Computed values

| formula | symmetry | case | functional | remark | isotropic component of the ¹⁷⁷Hf hyperfine tensor [MHz] | ¹⁷⁷Hf anisotropic hyperfine parameter b (A∥ = a + 2b) [MHz] |
|---|---|---|---|---|---|---|
| monoclinic HfO2 | P21/c | Rh on Hf's site, charge +2, spin 3/2, about C1 symmetry, nucleus: Hf with 7 O at 2.02 to 2.27 Å, 3.88 Å from the atom with the most spin | PBEsol on HSE06 geometries | hardly checked against measurements for such a metal; a lower, rearranged state exists; the isotropic part lacks core polarization | -3.04 | -0.14 |